First-principles data

Task: estimate the DFT-r2SCAN result for an O atom (bonded to 1 In and 2 Zn at 1.82 to 2.14 Å) in InGaZnO4 (amorphous, low density, 5.53 g/cm³) (no defects, quench #2) (remark: such values missed their lab check; a learned potential made the glass).
Answer: quadrupole coupling C_Q of ¹⁷O 4.49 MHz and field-gradient asymmetry η 0.39